First-principles data

the gas-phase oxidative addition Rh(EtCp) + SiH2Cl2 → Rh(SiH2Cl)(EtCp)Cl was studied in ωB97X-D3(BJ), where its entropy of reaction at 298 K and 1 bar equals -187.4 J/(mol K) and its zero-point energy correction to the reaction enthalpy equals 6.3 kJ mol⁻¹.
gaseous B(vinyl)2 (name: divinylboron) was studied in ωB97X-D3(BJ), where its q$_{Hirshfeld}$(B) equals 0.22 e, its Hirshfeld charge on each vinyl ligand equals -0.11 e, its integrated spin density on the B atom (Hirshfeld partitioning) equals 0.35 and its Hirshfeld spin population on each vinyl ligand equals 0.33.
Within transition-state theory on r²SCAN+rVV10, the reaction O-H* + MoCl5 → O-MoCl4* + HCl at a full inhibitor layer of butyltrihydroxysilane (bound by Si(nBu)(OH)3 + OH* → SiC4H11O3* + H2O; 3.6 per nm²), less one molecule per cell, on non-crystalline Al$_{2}$O$_{3}$ with 7.2 surface OH groups per square nanometer (A = 1.11 nm², P = 10 Pa) (remark: not checked against measurements; a product has no bond to the surface, and might desorb; an unconfirmed saddle; one patch of a glass that a learned potential made; the reference layer relaxed to a lower form; the slab has a lower form; with estimated vibrations) is found to have a log10 k$_{r}$ (reverse reaction, k$_{r}$ in s⁻¹) at 400 °C of 11.8.
gaseous Co(MeCp)(CO) (name: carbonyl(methylcyclopentadienyl)cobalt) was studied in PBE0-D3(BJ)//ωB97X-D3(BJ) (remark: not checked against measurements; the double hybrid and the other functionals disagree), where its vertical electron affinity (VEA) equals 0.33 eV.